## BN (F-43m), Co migration by the interstitial mechanism, path: the lowest for long-range travel, charge 0
r²SCAN results
remark: a rival form or path lies close; not checked against measurements
lowest principal value of the elastic dipole difference, saddle point minus orientation-averaged ground state (positive = expansive): -18.5 eV
middle eigenvalue of ΔP = P_saddle − ⟨P_ground state⟩, with ⟨ ⟩ the average over orientations (positive for lattice expansion): -5.1 eV
ΔP_max, largest principal elastic dipole of the transition state after subtracting the orientation-averaged ground-state dipole (positive for dilatation of the crystal): 16.5 eV

## alpha-Al₂O₃, diffusion of O-site F via O vacancies, path: the lowest for long-range travel, charge +3
HSE results
remark: the pair may not be bound; a rival form or path lies close; not checked against measurements
lowest principal value of the elastic dipole difference, saddle point minus orientation-averaged ground state (positive = expansive): -4.7 eV
middle eigenvalue of ΔP = P_saddle − ⟨P_ground state⟩, with ⟨ ⟩ the average over orientations (positive for lattice expansion): 2.1 eV
ΔP_max, largest principal elastic dipole of the transition state after subtracting the orientation-averaged ground-state dipole (positive for dilatation of the crystal): 12.7 eV

## alpha-quartz SiO2 (P3221), F migration by the interstitial mechanism, path: the lowest for long-range travel along one line, charge -1
GGA-PBEsol results
remark: a rival form or path lies close; not checked against measurements
lowest principal value of the elastic dipole difference, saddle point minus orientation-averaged ground state (positive = expansive): -5.6 eV
middle eigenvalue of ΔP = P_saddle − ⟨P_ground state⟩, with ⟨ ⟩ the average over orientations (positive for lattice expansion): -1.8 eV
ΔP_max, largest principal elastic dipole of the transition state after subtracting the orientation-averaged ground-state dipole (positive for dilatation of the crystal): 4.5 eV

## monoclinic Ga₂O₃, interstitial Pd (Pdᵢ) diffusion, path: the lowest for long-range travel along one line, charge +2
r²SCAN results
remark: a rival form or path lies close; not checked against measurements
lowest principal value of the elastic dipole difference, saddle point minus orientation-averaged ground state (positive = expansive): -5.1 eV
middle eigenvalue of ΔP = P_saddle − ⟨P_ground state⟩, with ⟨ ⟩ the average over orientations (positive for lattice expansion): 2.2 eV
ΔP_max, largest principal elastic dipole of the transition state after subtracting the orientation-averaged ground-state dipole (positive for dilatation of the crystal): 10.5 eV

## β-Si₃N₄, interstitial Au (Auᵢ) diffusion, path: the lowest for long-range travel along one line, charge +1
GGA-PBEsol results
remark: not checked against measurements
lowest principal value of the elastic dipole difference, saddle point minus orientation-averaged ground state (positive = expansive): -1.0 eV
middle eigenvalue of ΔP = P_saddle − ⟨P_ground state⟩, with ⟨ ⟩ the average over orientations (positive for lattice expansion): 0.6 eV
ΔP_max, largest principal elastic dipole of the transition state after subtracting the orientation-averaged ground-state dipole (positive for dilatation of the crystal): 0.6 eV

## Rh (Fm-3m), Ge migration by the vacancy mechanism, path: the lowest for long-range travel, on Rh's site, paired with a vacancy of Rh
GGA-PBEsol results
remark: this method missed its lab check
lowest principal value of the elastic dipole difference, saddle point minus orientation-averaged ground state (positive = expansive): -0.1 eV
middle eigenvalue of ΔP = P_saddle − ⟨P_ground state⟩, with ⟨ ⟩ the average over orientations (positive for lattice expansion): 1.5 eV
ΔP_max, largest principal elastic dipole of the transition state after subtracting the orientation-averaged ground-state dipole (positive for dilatation of the crystal): 11.5 eV

## zinc-blende GaP, interstitial F (Fᵢ) diffusion, path: the lowest for long-range travel, charge -1
GGA-PBEsol results
remark: not checked against measurements
lowest principal value of the elastic dipole difference, saddle point minus orientation-averaged ground state (positive = expansive): -6.0 eV
middle eigenvalue of ΔP = P_saddle − ⟨P_ground state⟩, with ⟨ ⟩ the average over orientations (positive for lattice expansion): 3.3 eV
ΔP_max, largest principal elastic dipole of the transition state after subtracting the orientation-averaged ground-state dipole (positive for dilatation of the crystal): 3.3 eV

## C54 TiSi2 (Fddd), B migration by the vacancy mechanism, path: the lowest for long-range travel along one line, on Si's site, paired with a vacancy of Si
RPBE results
remark: a rival form or path lies close; not checked against measurements
lowest principal value of the elastic dipole difference, saddle point minus orientation-averaged ground state (positive = expansive): -2.3 eV
middle eigenvalue of ΔP = P_saddle − ⟨P_ground state⟩, with ⟨ ⟩ the average over orientations (positive for lattice expansion): 0.0 eV
ΔP_max, largest principal elastic dipole of the transition state after subtracting the orientation-averaged ground-state dipole (positive for dilatation of the crystal): 1.5 eV

## HfZrO4 (Pc), C migration by the interstitial mechanism, an ordered alloy, path: the lowest for long-range travel along one line, charge -2
HSE results
remark: a rival form or path lies close; not checked against measurements
lowest principal value of the elastic dipole difference, saddle point minus orientation-averaged ground state (positive = expansive): -12.6 eV
middle eigenvalue of ΔP = P_saddle − ⟨P_ground state⟩, with ⟨ ⟩ the average over orientations (positive for lattice expansion): -4.5 eV
ΔP_max, largest principal elastic dipole of the transition state after subtracting the orientation-averaged ground-state dipole (positive for dilatation of the crystal): 7.4 eV

## fcc Ir, diffusion of Ir-site Ta via Ir vacancies, path: the lowest for long-range travel
GGA-PBEsol results
remark: a rival form or path lies close; this method missed its lab check
lowest principal value of the elastic dipole difference, saddle point minus orientation-averaged ground state (positive = expansive): -4.3 eV
middle eigenvalue of ΔP = P_saddle − ⟨P_ground state⟩, with ⟨ ⟩ the average over orientations (positive for lattice expansion): 6.3 eV
ΔP_max, largest principal elastic dipole of the transition state after subtracting the orientation-averaged ground-state dipole (positive for dilatation of the crystal): 21.0 eV

## hexagonal La₂O₃, interstitial Sn (Snᵢ) diffusion, path: the lowest for long-range travel within one plane, charge 0
r²SCAN results
remark: not checked against measurements
lowest principal value of the elastic dipole difference, saddle point minus orientation-averaged ground state (positive = expansive): -10.0 eV
middle eigenvalue of ΔP = P_saddle − ⟨P_ground state⟩, with ⟨ ⟩ the average over orientations (positive for lattice expansion): -5.1 eV
ΔP_max, largest principal elastic dipole of the transition state after subtracting the orientation-averaged ground-state dipole (positive for dilatation of the crystal): 15.0 eV

## wurtzite AlN (P6₃mc), interstitial S (Sᵢ) diffusion, path: the lowest for long-range travel within one plane, charge -2
HSE results
remark: depends on the cell's size; a rival form or path lies close; not checked against measurements
lowest principal value of the elastic dipole difference, saddle point minus orientation-averaged ground state (positive = expansive): -3.2 eV
middle eigenvalue of ΔP = P_saddle − ⟨P_ground state⟩, with ⟨ ⟩ the average over orientations (positive for lattice expansion): 2.8 eV
ΔP_max, largest principal elastic dipole of the transition state after subtracting the orientation-averaged ground-state dipole (positive for dilatation of the crystal): 21.9 eV